PBEsol run on MgCd₂Zn₂Se₅ [#44] finished: atomic volume = 25.3 Å3/atom
PBE0 run on SnGeSi₆ [#25], +4.5% shear deformation between [010] and [001] finished: calculated lowest direct band-gap energy E_dir = 1.429 eV
r2SCAN run on BSi2P [I-42d] finished: a = 4.962 Å, lattice parameter c = 9.856 Å, crystal density = 2.681 g/cc, average nearest-neighbor distance = 2.083 Å, shortest Si–neighbor distance in the first coordination shell = 2.014 Å, distance from silicon to the furthest atom in its first coordination sphere = 2.014 Å
r²SCAN+rVV10 run on SnCl2 [C2/m], +1.2% biaxial strain in the (100) plane finished: lowest zone-center optical phonon frequency (negative if imaginary) = -48.43 cm⁻¹
optB88-vdW run on Mg3Hg3Se2S4 [Cm] (remark: doubtful: it includes the strain energy of another functional's geometry) finished: formation energy from the elements = -0.83 eV per atom
HSE06 run on Ga4AlSb5 [Imm2], +2.25% shear strain between [001] and [010] finished: calculated band gap Eg = 0.90 eV [observed: Al0.2Ga0.8Sb (alloy, F-43m): band gap 0.94 eV (300 K, cast ingot, p-type 8.6e17 to 2.8e18 cm-3, optical)]
r²SCAN+D3(BJ) run on Ga₃AsSe₃Te₃ [#160] finished: atomic volume = 24.5 Å3/atom
HISS run on MgHg₄Te₅ [#160] finished: atomic volume = 34.4 Å3/atom
rMS-RPBEl run on TiVRuC [#164] (remark: doubtful: it includes the strain energy of another functional's geometry) finished: formation energy from the elements = -0.49 eV per atom
r2SCAN run on SbB₃P₂As₂ [#156] finished: atomic volume = 15.9 Å3/atom
PBEsol run on fluorite cadmium(II) fluoride finished: ω_max(Γ) of the simulation cell = 395.6 cm⁻¹
PBEsol run on Zn6STe5 [C222] (remark: doubtful) finished: average high-frequency dielectric constant = 8.716, lattice thermal conductivity (κxx + κyy + κzz)/3 at 300 K = 8.924 W/(m·K), lattice thermal conductivity (κxx + κyy + κzz)/3 at 300 K with one isotope per element = 9.199 W/(m·K), directionally averaged long-wavelength refractive index = 2.952